We ran a mean-field microkinetic model on rev-vdW-DF2 (worse than guessing on published processes) on thermal ALD of PtSi on Si-terminated PtSi(011) (axes b < a < c) from Pt(CH2CHCH2)2, then SiH3CH3 (doses: 10 Pa for 2 s then 100 Pa for 10 s, with 5 s purges) (remark: this model missed its lab check; growth from the precursor alone may be false; the model has no sink for the precursor's carbon, so any that stays limits growth; saturation is unsure, as dense layers rebuild the surface; no growth of PtSi; that may be false, as this functional puts deposition too far uphill) and found that its net Pt loading per cycle at T = 100 °C is 0.00 atoms/nm², its net Si loading per cycle at T = 100 °C is 0.00 atoms/nm², its net Pt loading per cycle at T = 200 °C is 0.0052 atoms/nm² and its net Si loading per cycle at T = 200 °C is 0.00 atoms/nm².
We ran a mean-field microkinetic model on r2SCAN+rVV10//rev-vdW-DF2 (worse than guessing on published processes) on thermal (plasma-free) ALD of Pt on Pt(111), Pt(CH3)2(CO)2 + O2 chemistry (doses: 10 Pa for 2 s then 100 Pa for 10 s, with 5 s purges) (remark: this model missed its lab check; the model has no sink for the precursor's carbon, so any that stays limits growth; saturation is unsure, as dense layers rebuild the surface; self-limited growth, with solid C favoured) and found that its net Pt loading per cycle at T = 200 °C is 6.9 atoms/nm² and its net Pt loading per cycle at T = 300 °C is 5.8 atoms/nm².